Crystal & Space group & Case & Functional & Calculated lowest direct bandgap [eV] \\
\hline
Al1 Bi1 O3 & R3m & -2.4% biaxial strain in the (0001) plane & HSE06@PBE & 3.990 \\